First-principles data

Compound; Space group; Case; Functional; Remark; Result
Ni₂Al₃; P3̄m1, no. 164; (0001) face, outer planes as cut: Al/Ni/Al/Ni at depths of 0.0/1.0/1.7/2.4 Å, axes: 4.0 × 4.0 × 4.9 Å; RPBE//rev-vdW-DF2; not checked against measurements; E_vac − E_F 4.2 eV
LuNi₂Si₂; I4/mmm, no. 139; at the r2SCAN equilibrium geometry; PBEsol + Boltzmann transport with a constant relaxation time; the same calculation in r2SCAN missed its lab check on Hall coefficients for a constant mean free path; "low-field ordinary Hall constant at 295 K for a field applied along the a direction (positive if hole-like) 1.19 ×10⁻¹⁰ m³/C; ordinary Hall resistivity per unit field ρ_H/B at 295 K for weak B along c (negative for electron-like conduction) -1.31 ×10⁻¹⁰ m³/C; ordinary Hall coefficient R_0 in the weak-field limit at 295 K, averaged over directions (negative for electron-like carriers) 0.355 ×10⁻¹⁰ m³/C"
InGaZnO₄ (amorphous); -; "O atom (bonded to 1 In, 1 Ga and 2 Zn; 3.56 Å from the defect) at an O vacancy (charge 0; the missing O was bonded to 1 In, 1 Ga and 2 Zn; nearest metals Ga at 1.8 Å, In at 2.3 Å, Zn at 2.5 Å, Zn at 2.5 Å and Zn at 3.2 Å)"; HSE06 on r²SCAN geometries; "such values missed their lab check; a learned potential made the glass"; electric quadrupole coupling constant C_Q of the O-17 nucleus -2.35 MHz
rutile SnO₂; P4₂/mnm, no. 136; La_Sn, atoms exchanged with reservoirs of the pure elements; hybrid DFT (HSE06); "a lower state may be missing; a hybrid suits this metal reservoir poorly; not checked against measurements"; "defect formation energy at mid-gap -1.36 eV; equilibrium charge state for a mid-gap Fermi level -1 e; formation energy at the VBM for charge state +1 -0.88 eV; formation energy at the VBM for charge state 0 -0.53 eV; formation energy at the VBM for charge state -1 0.07 eV"
HfCp2Me2 adsorbed on bare TiN(100); -; coverage 0.86 per nm², intact; r²SCAN+rVV10; "this method missed its lab check; the program warned about an electronic state"; adsorption energy (negative if bound) -1.00 eV
HBr adsorbed on bare W(110); -; coverage 0.88 per nm², intact; r²SCAN+rVV10; at best metastable, as a reacted form is lower in r2SCAN+rVV10; "E_def,surf 0.06 eV; adsorbate deformation energy 0.05 eV; adsorbate-surface interaction energy E_int at the adsorbed geometry -0.64 eV; change in nonlocal dispersion energy on adsorption -0.25 eV; adsorption-induced change in zero-point energy 0.03 eV; maximum harmonic frequency of the adsorbate 2007 cm-1"
third transition state in the aqueous cleavage of the Si-Si bond of SiH2(OH)-Si(SiH3)3 (a cluster model of silicon) by OH⁻; -; "3 further explicit waters, etchant at 1 mol/L, associative path; at this point: H transfer"; ωB97M-V/SMD//B3LYP-D4; -; "IAO charge on the central Si atom 1.35 e; q_IAO(leaving Si) -0.30 e"
TiCl4 adsorbed on bare bixbyite In2O3(111); -; coverage 0.56 per nm², reacted: split into TiCl3 (on In and O) and Cl (on In), 1 Ti-Cl bond opened; RPBE-D3//r²SCAN+rVV10; "not checked against measurements; other products may be lower"; energy change on reactive adsorption of the gas-phase molecule (negative if exothermic) -2.42 eV
otherwise clean Si(001)-2×1 with one P atom substituted at the nearest equivalent top-layer site that is not bonded to the site; -; "reaction SiH2Cl* → SiH2* + Cl* (decomposition of an adsorbed fragment; the group's Cl moves to a surface Si atom that is three or more bonds from its site, and its Si atom bonds to a surface Si atom that is two bonds from its site) at the two atoms of one dimer (Si-SiH2Cl and Si-Cl), 2.36 nm² surface cell"; HSE06-D3(BJ)//r²SCAN+rVV10; "not checked against measurements; a state with two lone dangling bonds may have a lower, spin-polarized form; its electronic state is in doubt"; E_rxn -0.61 eV
amorphous oxide with a metal composition of In:Ga:Zn = 1:3:6; -; metal with a share of the trapped electrons at an O vacancy (charge 0); LAK ΔSCF on r²SCAN geometries; "not checked against measurements; a learned potential made the glass; some sites may ionize in a larger cell; some sites include a lasting rearrangement of the glass"; "Ga 2p ⟨ΔE_b⟩ over 19 Ga sites (zero at the mean Ga binding energy of the film without defects) -0.28 eV; Ga 2p XPS binding-energy shift from the element's average in the defect-free film (lowest of 19 sites occupied by Ga) -0.97 eV; Ga 2p chemical shift with respect to the average Ga 2p binding energy in the defect-free film, highest of 19 sites where that atom is gallium 0.71 eV; 1σ spread of the Ga 2p core-level binding-energy shift over 19 sites where that atom is Ga 0.36 eV"
native copper oxide modeled as Cu₂O(100) with 5.6 bridging OH nm⁻²; -; "reaction O-H* + HfCl4 → O-HfCl3* + HCl at a full inhibitor layer of 3-hexyne (bound by hexyne + H* → C6H11*; 2.8 per nm²), less one molecule per cell,, 1.43 nm² supercell"; HSE06-D3(BJ)//r²SCAN+rVV10; "not checked against measurements; other bonds change too"; "reaction energy with the products still adsorbed, referenced to the separated reactants -1.39 eV; ΔE_r for non-interacting reactants going to non-interacting products -1.25 eV"
nitrogen-doped Si₃Ge (P-4m2) containing 7.5×10²⁰ cm⁻³ of substitutional N_Si (2.08% of that sublattice); -; ordered alloy, periodic array of neutral dopants, site beside 4 Si, at the undoped r2SCAN lattice, site symmetry m, no spin-orbit coupling; TASK on r²SCAN geometries; "not checked against measurements; one dopant per cell can't show mixed charge states"; host-band free-carrier count per dopant 0.00
reactant complex (RC) for MoCl₅ + C₆H₅OH → Mo(OC₆H₅)Cl₄ + HCl in the gas phase; -; "doublet; second reactant: a molecular model of a phenolic hydroxyl; surface modeled: an oxidised carbon mask, or a resist"; r²SCAN-D4//ωB97X-D3(BJ); not checked against measurements; relative enthalpy ΔH at 298 K (isolated reactants taken as zero) -47.5 kJ mol⁻¹
methylated a-SiO₂ representing SiOCH, with surface densities of 2.8 nm⁻² for Si-CH₃ and 1.4 nm⁻² for OH; -; "reaction O-[C3H9Si]* + SiH2I2 → O-SiH2I* + [C3H9Si]I at a full inhibitor layer of (dimethylamino)trimethylsilane (bound by SiMe3(NMe2) + H* → SiC3H9* + C2H7N; 0.7 per nm²), 1.45 nm² supercell"; optB88-vdW//r²SCAN+rVV10; "not checked against measurements; one patch of a glass that a learned potential made; the slab may have a lower form"; "transition-state energy relative to the separated reactants 1.58 eV; surface reaction barrier starting from the adsorbed state 2.30 eV; reaction energy with the products still adsorbed, referenced to the separated reactants -0.50 eV; ΔE_r for non-interacting reactants going to non-interacting products 0.08 eV"
Si-alloyed polar Pca2₁ ZrO₂ with Si on 6.25% of cation sites; -; 0 GPa, Zr₃₀Si₂O₆₄ quasirandom supercell, single configuration; hybrid DFT (HSE06); "not checked against measurements; the polar phase is strongly distorted"; calculated E_g (counting any defect levels) 5.5 eV
H₂S adsorbed on Ge(100)-(2×1) with one SH and one H per dimer, all SH on the same side of the row; -; molecularly adsorbed at 0.78 per nm²; ωB97M-V//r²SCAN+rVV10; not checked against measurements; adsorption energy (negative if bound) -0.27 eV
O-precovered Mo(110) (θ_O = 0.5 ML, 2×1, threefold hollows) after F adsorption to a coverage of 3.6 nm⁻²; -; 1.12 nm² surface cell; RPBE//r²SCAN+rVV10; r2SCAN+rVV10 missed its lab check on level shifts; "vacuum level relative to the Fermi level 5.41 eV; work-function difference, modified minus unmodified surface 0.52 eV"
gas-phase dissociative electron attachment e⁻ + Mo(OEt) → Mo + OEt⁻; -; -; PBE0-D3(BJ)//ωB97X-D3(BJ); not checked against measurements; thermodynamic threshold energy at 0 K 1.40 eV
amorphous In-Ga-Zn oxide (In:Ga:Zn = 4:2:3); -; O atom (neighbours Zn at 1.80 Å (which has 3 O), In at 2.07 Å (6 O), In at 2.14 Å (6 O)), defect-free, quenched sample 1; LAK ΔSCF on r²SCAN geometries; "not checked against measurements; a learned potential made the glass"; O 1s chemical shift in binding energy, referenced to the average of all O sites in the defect-free film 0.18 eV
MnP-type NiSi; Pnma; Mn migration by the vacancy mechanism, path: the lowest for long-range travel, on Ni's site, paired with a vacancy of Ni; DFT (PBEsol); not checked against measurements; migration energy ΔE_m 2.39 eV
gas-phase dissociation GeF(dmamp) → GeF + dmamp; -; dmamp: 1-dimethylamino-2-methyl-2-propoxo; B2GP-PLYP-D3(BJ)//ωB97X-D3(BJ); not checked against measurements; bond dissociation energy (BDE) at 0 K 4.95 eV
β-Si₃N₄; P6₃/m, no. 176; Cd_Si, net spin moment: 2 μB for charge 0, 1 μB for charge -1; DFT (r2SCAN); "the spin is unsure; from an extrapolated curve; such values missed their lab check"; "relaxation energy in charge state 0, from the equilibrium geometry of charge state -1 0.30 eV; S_HR in charge state 0, from the geometry of charge state -1 3.7"
*SiH₂N(C(CH₃)(NCH₃))(CH₃) → *SiHN(C(CH₃)(NCH₃))(CH₃) + *H over Ni(111); -; -; r²SCAN+rVV10//rev-vdW-DF2; not checked against measurements; ΔE_r (each adsorbed species calculated separately) -0.20 eV
NiSi2; Fm-3m; interstitial Si; RPBE; "the same calculation in r2SCAN missed its lab check on diffusion in compounds; its lowest form is Si on Ni's site plus Ni interstitial; which defect holds an off-stoichiometry is unsure"; activation energy for diffusion (formation + migration), stoichiometric crystal at 300 °C 3.85 eV
amorphous Al₂O₃ with 7.2 OH per 100 Å² of surface; -; "reaction [C4H12NSi]* + Mo(CO)6 → [C4H12NSi]Mo(CO)5* + CO at a full inhibitor layer of bis(dimethylamino)dimethylsilane (bound by SiMe2(NMe2)2 + H* → SiC4H12N* + C2H7N; 1.8 per nm²), less one molecule per cell,, 1.11 nm² supercell"; rev-vdW-DF2//r²SCAN+rVV10; "not checked against measurements; one patch of a glass that a learned potential made; the slab has a lower form"; "transition-state energy relative to the separated reactants 0.99 eV; surface reaction barrier starting from the adsorbed state 1.62 eV; reaction energy with the products still adsorbed, referenced to the separated reactants 0.38 eV; ΔE_r for non-interacting reactants going to non-interacting products 0.44 eV"
gas-phase reaction BCl2Br → BCl2 + Br; -; -; CCSD(T)//PBE0-D3(BJ); not checked against measurements; bond dissociation energy at 298 K (as an enthalpy) 414.0 kJ mol⁻¹
amorphous oxide with a metal composition of In:Ga:Zn = 2:1:2; -; O atom (bonded to 3 In at 2.07 to 2.20 Å), pristine structure from quench run 1; DFT (r2SCAN); "such values missed their lab check; a learned potential made the glass"; "electric quadrupole coupling constant C_Q of the O-17 nucleus 4.26 MHz; electric-field-gradient (EFG) asymmetry η 0.77"
NaCl-type HgTe; -; at the r2SCAN equilibrium geometry; PBEsol + Boltzmann transport with a constant mean free path; "not checked against measurements; without dispersion, so weakly bound layers or chains may lie too far apart; the lattice has imaginary phonons at 295 K in one or more functionals"; "Δρ_⊥/ρ_0 (orbital, averaged over three axes, Bλ = 100 T·nm) 1.1 %; Δρ_⊥/ρ_0 (orbital, averaged over three axes, Bλ = 1000 T·nm) 44 %; longitudinal orbital magnetoresistance Δρ/ρ at Bℓ = 100 T nm, averaged over three axes 0.37 %; longitudinal orbital magnetoresistance Δρ/ρ at Bℓ = 1000 T nm, averaged over three axes 6.3 %"
elementary step Zn(C₂H₅)* → Zn* + C₂H₅* on the (111) surface of iridium; -; -; RPBE//rev-vdW-DF2; this method puts whole depositions too far uphill; ΔE_r (each adsorbed species calculated separately) 0.22 eV
the 180° domain wall on (010) in polar orthorhombic (Pca21) ZrO2; -; with the tetragonal pattern reversed and the polar layers in register, which is locally Pbca, strained across the polar axis by 0% along a and -1.5% along b; DFT (r2SCAN); not checked against measurements; "γ_DW -29.3 mJ/m²; DW motion barrier for a uniform one-step displacement of the whole wall, O confined to its cation tetrahedron 486.0 mJ/m²; polarization discontinuity across the wall, O retained in its cation tetrahedron 109.1 μC/cm²"
NiAl; Pm-3m; Zr on Ni's site; DFT (r2SCAN); "not checked against measurements; may not be converged with the cell's size"; "formation energy relative to the most stable Zr site in the extreme Ni-rich limit, where a native defect has zero formation energy 3.02 eV; formation energy relative to the most stable Zr site in the extreme Al-rich limit, where a native defect has zero formation energy 0.97 eV; ΔE_f relative to the most stable Zr site (midpoint chemical potentials) 2.00 eV"
gaseous BO; -; name: boron monoxide; binary-encounter-Bethe (BEB) theory on Hartree-Fock orbitals with an ωB97M-V threshold; not checked against measurements; "total electron-impact ionization cross section Q_ion(15 eV) 0.140 Å²; total electron-impact ionization cross section Q_ion(20 eV) 0.788 Å²; total electron-impact ionization cross section Q_ion(30 eV) 1.80 Å²; total electron-impact ionization cross section Q_ion(50 eV) 2.70 Å²; total electron-impact ionization cross section Q_ion(70 eV) 2.98 Å²; total electron-impact ionization cross section Q_ion(100 eV) 3.01 Å²"